InGaZnO4 (space group P2/m), vacancy of Ga, Ga and Zn ordered in rows, charge -2, spin 1/2, about Cs symmetry, nucleus: In with 6 O at 2.09 to 2.25 Å, 4.81 Å from the atom with the most spin, mean of 2 alike by hybrid DFT (HSE06) (remark: this charge is never the stable one; a lower, rearranged state exists; the state is in doubt) => quadrupole coupling eQVzz/h of ¹¹⁵In 195 MHz, field-gradient asymmetry η 0.69, net spin on the atom (in its Voronoi cell) 0.000 electrons
c-In₂O₃, Hᵢ-Oᵢ complex, charge 0, spin 1/2, about C1 symmetry, nucleus: In with 7 O at 2.16 to 2.39 Å and 1 H at 2.43 Å, 2.18 Å from the atom with the most spin by DD-PBE0 on HSE06 geometries (remark: this charge is never the stable one) => quadrupole coupling eQVzz/h of ¹¹⁵In 101 MHz, net spin on the atom (in its Voronoi cell) -0.003 electrons